First-principles data

Crystal; System; Method; Remark; log₁₀ of the net reaction rate per surface site (s⁻¹) at 250 °C, side reactions ignored; log₁₀ of the net reaction rate per surface site (s⁻¹) at 400 °C, side reactions ignored; log₁₀ of the net reaction rate per surface site (s⁻¹) at 550 °C, side reactions ignored
HfO2(-111) (monoclinic, hydroxylated, terminal OH 2.3/nm², bridging OH 2.3/nm²); "reaction [C6H6N]* + MoCl5 → Cl* + [C6H6N]MoCl4 at a full inhibitor layer of aniline (bound by aniline + OH* → C6H6N* + H2O; 4.6 per nm²), 1.31 nm² supercell, gas pressure 10 Pa"; transition-state theory on optB88-vdW//r²SCAN+rVV10; "not checked against measurements; a higher saddle may lie on the way; an unconfirmed saddle; with estimated vibrations"; -27.2; -21.3; -17.5